r2SCAN meta-GGA run on LiNb4S8 [R3m] finished: magnetic moment = 0.00 Bohr magnetons per atom
DFT (PBE) run on Y2Pt2In [P4/mbm] finished: mean atomic volume = 22.4 A^3/atom
r2SCAN meta-GGA run on ZrRuGe [P4/nmm] finished: E_form = -0.72 eV/atom
r2SCAN meta-GGA run on CsAgSb [Cmcm] finished: magnetic moment = 0.00 Bohr magnetons per atom
r²SCAN+U+rVV10 run on RbMnWBr6 [P-6m2] finished: largest local moment = 4.50 μ_B, magnetisation μ0M = 0.00 T, energy of the lowest non-ferromagnetic order relative to the ferromagnetic state = -83 meV per magnetic atom
DFT (PBEsol) run on RbLuAgTe4 [P4/nmm] finished: magnetic moment = 0.00 Bohr magnetons per atom
the RPA on formation and cohesion (on PBEsol's orbitals) run on YPdTl [P-62m] finished: RPA cohesive energy = 3.97 eV/atom, energy of formation from the elements within the RPA = -0.74 eV/atom
r²SCAN+U run on FeTcF7 [Cm] finished: mean atomic volume = 14.2 A^3/atom